Computed values

Calculations on orthorhombic Ta₂CoAgCu₄ (space group Pmm2, No. 25) (1 + 1 superlattice) with r²SCAN yield a density of states N(E) averaged over approximately EF ± 0.4 eV of 0.550 states/eV per atom.
Calculations on monoclinic MoWPt₄Pd₄ (space group P2/m, No. 10) (1 + 1 superlattice) with GAM yield a density of states N(E) averaged over approximately EF ± 0.4 eV of 0.788 states/eV per atom.
With LDA, we obtain for tetragonal Sr₂Pd₄ZnGe₃ (space group P4̄m2, No. 115) a density of states N(E) averaged over approximately EF ± 0.4 eV of 0.512 states/eV per atom.
Calculations on hexagonal SmAgPb (space group P6₃mc, No. 186) with PBEsol yield a density of states N(E) averaged over approximately EF ± 0.4 eV of 3.014 states/eV per atom, a spin polarization near the Fermi level of 82.64 % and a maximum atom-resolved spin moment of 5.629 μB.
With AM05, we obtain for tetragonal NbAu₄Ag (space group P4/mmm, No. 123) a density of states N(E) averaged over approximately EF ± 0.4 eV of 0.479 states/eV per atom.
Calculations on Fe2Ni5Pd5 (space group Pmmm) (1 + 1 superlattice) with r²SCAN yield a density of states N(E) averaged over approximately EF ± 0.4 eV of 0.777 states/eV per atom, a spin polarization near the Fermi level of -64.73 % and a maximum atom-resolved spin moment of 3.396 μB.
Calculations on orthorhombic ZrTiMn₂Co₂ (space group Imm2, No. 44) (1 + 1 superlattice) with WC yield a density of states N(E) averaged over approximately EF ± 0.4 eV of 1.220 states/eV per atom, a spin polarization near the Fermi level of -5.06 % and a maximum atom-resolved spin moment of 0.734 μB.
With r²SCAN, we obtain for trigonal LiYbAg₂Sb₂ (space group P3̄m1, No. 164) (remark: doubtful: the average over energy may be far from the value at the Fermi level itself, and can even change the other way) a density of states N(E) averaged over approximately EF ± 0.4 eV of 1.998 states/eV per atom.
With r²SCAN, we obtain for rhombohedral Mg₄Co₂Zn₃Cd₃ (space group R3̄m, No. 166) (2 + 2 superlattice) a density of states N(E) averaged over approximately EF ± 0.4 eV of 0.434 states/eV per atom and a spin polarization near the Fermi level of -45.04 %.
With AM05, we obtain for CoNiAlSi2 (space group P2/m) (1 + 1 superlattice) a density of states N(E) averaged over approximately EF ± 0.4 eV of 0.247 states/eV per atom.
Calculations on Zr8Rh2CuAg (space group Pmma) (2 + 2 superlattice) with PBEsol yield a density of states N(E) averaged over approximately EF ± 0.4 eV of 0.657 states/eV per atom.
Calculations on monoclinic ZrScCu₂Si₂ (space group P2₁/m, No. 11) (1 + 1 superlattice) with TM yield a density of states N(E) averaged over approximately EF ± 0.4 eV of 0.463 states/eV per atom.
With rMS-RPBEl, we obtain for tetragonal Hf₂Ge (space group I4/mcm, No. 140) (remark: doubtful) a density of states N(E) averaged over approximately EF ± 0.4 eV of 0.427 states/eV per atom.
With MS-B86bl, we obtain for orthorhombic Cu₂Al (space group Pnma, No. 62) a density of states N(E) averaged over approximately EF ± 0.4 eV of 0.241 states/eV per atom.
Calculations on tetragonal Hf₃Zr₃Ru₄Ir₂ (space group P4/mmm, No. 123) (1 + 1 superlattice) with HSE12s yield a density of states N(E) averaged over approximately EF ± 0.4 eV of 0.377 states/eV per atom.
Calculations on tetragonal PtPdFe₃ (space group I4mm, No. 107) with r²SCAN yield a density of states N(E) averaged over approximately EF ± 0.4 eV of 0.634 states/eV per atom, a spin polarization near the Fermi level of -57.64 % and a maximum atom-resolved spin moment of 3.051 μB.